Task: estimate the PBEsol+D3 result for carbon incorporated on the nitrogen sublattice in rhombohedral Ca₄N₂ClI (R3̄m) (1-in-8 replacement) (remark: doubtful: it includes the strain energy of another functional's geometry).
Answer: substitution energy 4.7 eV

Task: estimate the PET-MAD-S 1.6 (machine-learned potential) result for tetragonal PdRuLaSi₂ (I4̄m2).
Answer: atomic volume 18 Å^3/atom

Task: estimate the PBEsol result for Nb2CN (Imm2).
Answer: density of states within about 0.2 eV of the Fermi energy 0.499 states/eV per atom and mean carrier speed at the Fermi energy 3.467 10⁵ m/s

Q: What does DD-r²SCANH give for aluminum incorporated on the zinc sublattice in monoclinic TiZnSiO₅ (Cc) (1-in-4 replacement)?
A: The calculated electronic gap between occupied and empty levels is 3.224 eV, the total spin magnetic moment of the cell is 1 μ_B and the highest spin moment of any atom is 0.751 μ_B.